Computed values

We ran DFT (PBEsol) on CsLaIn2I6 (R3) (ε_biax = +1.6% in the (0001) plane) and found that its lowest optical phonon frequency at Γ (imaginary shown as negative) is 21.16 cm-1, its mean clamped-ion dielectric constant is 4.628 and its orientationally averaged refractive index in the long-wavelength limit is 2.151.
When Na2HfTeO6 (R-3) is calculated with TASK, the calculated minimum direct band gap is 4.353 eV.
We ran DFT-LDA on layered LiRhO2 and found that its calculated electronic band gap is 1.3 eV.
When TiZr2Al (I4/mmm) is calculated with DFT (PBEsol), the electronic density of states near the Fermi level (within about 0.2 eV) is 0.981 states/eV per atom, the avg. Fermi velocity v_F is 2.900 10⁵ m/s, the Hill shear modulus is 55.22 GPa, the Hill-averaged Young's modulus is 141.6 GPa, the elastic modulus C11 is 157.4 GPa and the elastic modulus C12 is 91.61 GPa.
When K2CuI (Cmcm) is calculated with r2SCAN meta-GGA, the mean atomic volume is 40 Å³ per atom.
When Al3In5 (Amm2) is calculated with r2SCAN meta-GGA, the calculated electronic band gap is 0.0 eV.
We ran r2SCAN meta-GGA on Mo6RuNi (Pm-3) and found that its a-axis lattice constant is 4.913 angstrom, its calculated density is 10.30 g/cc and its average nearest-neighbour interatomic distance is 2.518 angstrom.
We ran PET-OMAD-S (machine-learned potential) on Sr3PBr3 (Pm-3m) and found that its lowest optical phonon frequency at Γ (imaginary shown as negative) is 26.08 cm-1.
When HfNbCSn (P-6m2) (with the lattice vectors of VNbCSn) is calculated with r2SCAN meta-GGA, the average nearest-neighbour interatomic distance is 2.344 angstrom and the average distance from the Hf site to its 3 nearest neighbors is 2.188 angstrom.
When CsRb3O4 (C2) is calculated with GAM, the mean clamped-ion dielectric constant is 2.888 and the orientationally averaged refractive index in the long-wavelength limit is 1.699.
We ran DFT (PBEsol) on anhydrite (CaSO4) (Cmcm) (-0.8% uniaxial strain along [100]) and found that its lowest optical phonon frequency at Γ (imaginary shown as negative) is 60.79 cm-1, its mean phonon thermal conductivity κ_ph at a temperature of 300 K is 5.074 W m⁻¹ K⁻¹ and its average lattice thermal conductivity of the isotopically pure crystal at room temperature is 5.114 W m⁻¹ K⁻¹. In the lab, unstrained CaSO4 (anhydrite, Cmcm) shows a thermal conductivity of 5.1 W/(m K).
We ran DFT-LDA on wurtzite BeO (P6_3mc) (ε_biax = +2% in the (10-10) plane) and found that its energy relative to the unstrained structure is 8.404 meV atom⁻¹ and its average in-plane stress (tensile positive) is 9.835 GPa.